{"compound": "KAg2PCl6", "space_group": "R3, rhombohedral", "method": "PET-MAD-S 1.6 (machine-learned potential)", "atomic volume [Å3/atom]": 28}
{"compound": "CaPtP6", "space_group": "C2/m, monoclinic", "method": "PET-OMat-S (machine-learned potential)", "formation energy per atom [eV atom⁻¹]": -0.4}
{"compound": "MgLaScO4", "space_group": "Aem2, orthorhombic", "method": "r²SCAN", "formation energy per atom [eV atom⁻¹]": -3.4}
{"compound": "WV3P4", "space_group": "Pm, monoclinic", "method": "HSE06", "theoretical energy gap [eV]": 0.0}
{"compound": "CoNiCuAl2", "space_group": "P3m1, trigonal", "method": "GGA-PBEsol", "formation energy per atom [eV atom⁻¹]": -0.3}
{"compound": "BaCu3InS4", "space_group": "Ama2, orthorhombic", "method": "GGA-PBEsol", "median energy of optical excitations [eV]": 4.329}
{"compound": "WAlO4", "space_group": "Immm", "method": "rSCAN", "density of states within about 0.4 eV of the Fermi energy [states/eV per atom]": 0.322}
{"compound": "C3NH5Br", "system": "sheet", "method": "r²SCAN", "electron affinity χ [eV]": 2.6}
{"compound": "HfGeN2O", "space_group": "Cc, monoclinic", "method": "PET-MAD-S 1.6+D3(BJ) (machine-learned potential)", "atomic volume [Å3/atom]": 17}
{"compound": "Nb3Ir2PdZnIn2", "space_group": "Amm2", "method": "r²SCAN", "formation energy per atom [eV atom⁻¹]": -0.4}
{"compound": "vacancy-ordered double perovskite Rb2SeBr6", "space_group": "Fm-3m, cubic", "system": "+2.4% uniaxial strain along [111]", "method": "HSE06", "cell parameter a [Å]": 10.80, "mass density [g/cc]": 3.850, "average nearest-neighbor distance ⟨dNN⟩ [Å]": 2.836, "min. Rb–1NN distance [Å]": 3.783, "longest center-to-vertex distance in the Rb coordination polyhedron [Å]": 3.878, "average Poisson strain [%]": -0.497}
{"compound": "Cd2Zn2Se3Te", "space_group": "C2, monoclinic", "method": "B1WC", "theoretical lowest direct bandgap [eV]": 1.579}
{"compound": "TiNb2Cu", "space_group": "P4mm", "method": "PET-OMat-S (machine-learned potential)", "elastic stiffness c44 [GPa]": 36.87, "Hill-averaged Poisson ratio": 0.364, "longitudinal sound speed in the polycrystalline material [km s⁻¹]": 5.092, "isotropic aggregate VS [km s⁻¹]": 2.355, "ΘD (elastic) [K]": 310.3}
{"compound": "Ag2FeCuBi2O8", "space_group": "P-4", "method": "GGA-PBEsol", "mass density [g/cc]": 7.184, "average nearest-neighbor distance ⟨dNN⟩ [Å]": 1.950, "cell parameter a [Å]": 5.587, "average distance from the Bi site to its 4 nearest neighbors [Å]": 2.296}
{"compound": "BeSe2", "space_group": "Pnnm, orthorhombic", "method": "HSE06", "cell parameter a [Å]": 4.865, "length of lattice vector b [Å]": 5.883, "unit cell dimension c [Å]": 3.664, "mass density [g/cc]": 5.287, "average nearest-neighbor distance ⟨dNN⟩ [Å]": 2.383, "min. Se–1NN distance [Å]": 2.358}
{"compound": "ZrTiPd2Si2", "space_group": "P-4m2", "system": "P-4m2 order with 67% unlike pairs", "method": "PBEsol+DMFT", "largest long-lived d-shell local moment in the paramagnetic state [Bohr magnetons]": 0.282, "max. instantaneous d moment [Bohr magnetons]": 1.656, "mass enhancement factor": 1.143}
{"compound": "Sc6In2N", "space_group": "Fm-3m, cubic", "system": "+3% biaxial strain in the (111) plane", "method": "HSE12", "theoretical energy gap [eV]": 0.0}
{"compound": "FeCo2Pb", "space_group": "Fm-3m, cubic", "method": "GGA-PBEsol", "lowest Γ-point phonon frequency excluding acoustic modes (imaginary reported as negative) [1/cm]": 149.9}
{"compound": "BeCd3SeTe3", "space_group": "Cm, monoclinic", "method": "r²SCAN", "atomic volume [Å3/atom]": 30}
{"compound": "hemusite (Cu6SnMoS8)", "method": "GLLB-SC", "directional harmonic mean hole mass ⟨1/mh*⟩⁻¹ [m_e]": 0.563}
{"compound": "Sc3TiSn2N2", "space_group": "P3m1, trigonal", "system": "+0.8% biaxial strain in the (0001) plane", "method": "HSE06", "atomic volume [Å3/atom]": 16}
{"compound": "PbCd3S2Se2", "space_group": "R3m, rhombohedral", "method": "GGA-PBEsol", "directional harmonic mean hole mass ⟨1/mh*⟩⁻¹ [m_e]": 0.651}
{"compound": "Li2PbGeS3Se", "space_group": "Cm, monoclinic", "method": "PET-OMat-S (machine-learned potential)", "remark": "without LO-TO splitting", "maximum zone-center phonon frequency (no LO-TO splitting) [1/cm]": 372}
{"compound": "SnPb2TeO4Br2", "space_group": "Amm2, orthorhombic", "system": "+2.4% biaxial strain in the (100) plane, other dimensions held", "method": "HSE06", "theoretical lowest direct bandgap [eV]": 2.467, "directional harmonic mean hole mass ⟨1/mh*⟩⁻¹ [m_e]": 1.329, "ΔE vs. the undeformed cell [meV per atom]": 6.474, "mean in-plane stress σ∥ (positive = tensile) [GPa]": 1.969}
{"compound": "Mg3Sn3Se2Te4", "space_group": "C2/m, monoclinic", "method": "HSE06", "formation energy per atom [eV atom⁻¹]": -0.7}
{"compound": "FeCo5Pd", "space_group": "R3m, rhombohedral", "method": "PET-OMat-S (machine-learned potential)", "lowest Γ-point phonon frequency excluding acoustic modes (imaginary reported as negative) [1/cm]": 47.21}
{"compound": "Fe2RuMn3Ni2", "space_group": "R3m, rhombohedral", "method": "PET-OMat-S (machine-learned potential)", "bulk modulus [GPa]": 135}
{"compound": "In3Al5N7P", "space_group": "P3m1, trigonal", "method": "PET-OMAD-S (machine-learned potential)", "bulk modulus [GPa]": 148}
{"compound": "Pb2ZnWO6", "space_group": "I4/m", "method": "rSCAN", "remark": "doubtful: it includes the strain energy of another functional's geometry", "formation energy per atom [eV atom⁻¹]": -1.8}
{"compound": "ZrNbNi12Sb2", "space_group": "I4/mmm, tetragonal", "method": "PET-OMat-S (machine-learned potential)", "lowest Γ-point phonon frequency excluding acoustic modes (imaginary reported as negative) [1/cm]": 93.59}
{"compound": "Mn3Fe2Pt", "space_group": "P3m1", "method": "optB88-vdW", "remark": "not the ground state", "density of states within about 0.2 eV of the Fermi energy [states/eV per atom]": 1.495, "spin polarization near EF [%]": -4.50, "largest local magnetic moment (spin contribution) [Bohr magnetons]": 3.209}
{"compound": "MnP2Se2", "space_group": "P-3m1, trigonal", "method": "r2SCAN+rVV10", "remark": "doubtful: it relaxed to a cell whose proportions differ from the given one's by over 8%", "density of states within about 0.2 eV of the Fermi energy [states/eV per atom]": 0.507, "spin polarization near EF [%]": 7.06, "largest local magnetic moment (spin contribution) [Bohr magnetons]": 3.108}